DFT results

## Zn$_{2}$(BO$_{3}$)(OH) (No. 4)
r²SCAN results
mass per unit volume: 3.65 g/cm^3
energy relative to competing phases: 9 meV per atom
E$_{coh}$ per atom: 4.69 eV atom⁻¹

## alpha-GaO(OH) (No. 62)
r²SCAN results
bulk modulus B: 141 GPa

## Fe$_{5}$Al$_{4}$Si(110) surface (No. 123)
r²SCAN results
surface energy per unit area: 1.78 J/m²

## Ba2AlSbS5 (Pnma)
DD-r²SCANH with spin-orbit coupling results
smallest vertical gap relative to the band gap E$_{g}$, both from DD-r2SCANH: 0.20 eV

## Bi3O5 (C2/m)
r²SCAN+rVV10 results
net magnetization: 0.00 μB/atom

## BaCaCoN2 (C2/m)
r²SCAN results
formation energy: -0.66 eV atom⁻¹

## BaV$_{8}$O$_{16}$ (No. 2)
r²SCAN+U results
V/N: 11.7 Å³ per atom

## Sr6ScAl(BO3)6 (R-3)
r²SCAN results
net magnetization: 0.00 μB/atom

## Na$_{3}$Sc$_{2}$IrO$_{6}$ (No. 12)
r²SCAN results
shear modulus G: 65 GPa
modulus of elasticity: 166 GPa

## GaAlN$_{2}$ (No. 156)
HSE results
computed band gap: 4.21 eV

## Tl$_{2}$MnSnTe$_{4}$ (No. 121)
HSE results
computed band gap: 0.91 eV

## CrTiTe4 (C2/m)
the RPA on formation and cohesion (on r²SCAN's orbitals) results
remark: from hcp Ti
formation energy from exact exchange plus RPA correlation (EXX+RPA): -0.53 eV atom⁻¹

## Ti$_{3}$SnO$_{8}$(010) surface (No. 3)
r²SCAN+U+rVV10 results
surface energy per unit area: 1.56 J/m²

## BaSiP$_{2}$ (No. 122), light: 638, lifetime: 1, gap: HSE06, bands: semilocal
a photovoltaic cell's simulation (drift-diffusion, with HSE06's gap and AMSET on r²SCAN's bands) results
monochromatic cell efficiency η at 638 nm: 10.2 %
Voc (638 nm laser): 0.96 V
short-circuit responsivity under a 638 nm laser: 172 mA/W
FF (laser, λ = 638 nm): 62 %

## Ta$_{2}$Cr$_{2}$C$_{3}$(10$\bar{1}$7) surface (No. 166)
r²SCAN results
WF: 3.90 eV

## MnCo$_{3}$Ge$_{2}$ (No. 164)
r²SCAN results
V/N: 11.7 Å³ per atom